Calculations on a 2D sheet of MoTe2 (in-plane uniaxial ε = -1.6%, ⊥ shortest lattice translation) with DFT-r2SCAN yield an E_strain of 2.684 meV/atom and a uniaxial stress (tension positive) of -1.369 N/m. With r2SCAN+rVV10, we obtain for ε-FeSi ((111) biaxial strain, ε = +2%) an E_strain of 13.70 meV/atom and an average in-plane stress (tensile positive) of 10.07 GPa. With DFT (LDA), we obtain for Zn5S4Te in #119 ((001) biaxial strain, ε = -4.5%) an E_strain of 27.32 meV/atom and an average in-plane stress (tensile positive) of -4.931 GPa. With rigid-ion Morse (force field), we obtain for MnAl2O4 spinel in #227 ((001) biaxial strain, ε_∥ = -2.4%, ε_⊥ = 0) an E_strain of 14.99 meV/atom and an average in-plane stress (tensile positive) of -10.85 GPa. Calculations on AuCo2BiO4 in #12 ((001) biaxial strain, ε = -3%) with DFT-PBEsol (remark: doubtful) yield an E_strain of 20.59 meV/atom. With rigid-ion Morse (force field), we obtain for Ge3SiO8 in Cmmm (+3% biaxial strain in the (001) plane, other dimensions held) an E_strain of 27.53 meV/atom and an average in-plane stress (tensile positive) of 14.42 GPa. With PET-OMat-S (machine-learned potential), we obtain for Al3GaO6 in #146 ((0001) biaxial strain, ε = +2%) an E_strain of 11.13 meV/atom and an average in-plane stress (tensile positive) of 9.550 GPa. With PET-OMAD-S (machine-learned potential), we obtain for B27-TiB ((001) biaxial strain, ε_∥ = +1.6%, ε_⊥ = 0) an E_strain of 7.989 meV/atom and an average in-plane stress (tensile positive) of 7.448 GPa. Calculations on a 2D sheet of Bi2Br3I3 (in-plane uniaxial ε = +4.8%, ⊥ shortest lattice translation, other dimensions kept constant) with PET-OMat-S (machine-learned potential) yield an E_strain of 4.756 meV/atom and a uniaxial stress (tension positive) of 0.494 N/m. Calculations on Hf4CN2 in #67 ((001) biaxial strain, ε = +1.6%) with SevenNet-0 (machine-learned potential) yield an E_strain of 6.504 meV/atom and an average in-plane stress (tensile positive) of 4.616 GPa. With DFT-PBEsol, we obtain for MgZnO2 in #12 (+2% strain along [001], no Poisson relaxation) an E_strain of 3.297 meV/atom and a uniaxial stress (tension positive) of 5.848 GPa. Calculations on SiC7 in #215 ((001) biaxial strain, ε = -1%) with DFT-PBE yield an E_strain of 3.600 meV/atom and an average in-plane stress (tensile positive) of -8.240 GPa.